Computed values

low-cristobalite SiO2(101) with 4.9 F per nm², etch step (*O)SiF3 + Cl(g) → *O• + SiClF3(g) (Cl• breaking the last Si-O back bond, from the Si side; once the site has reacted with 2 HF), A = 1.63 nm² per surface cell | r²SCAN+rVV10 (remark: not checked against measurements) | desorption energy of the volatile product 0.43 eV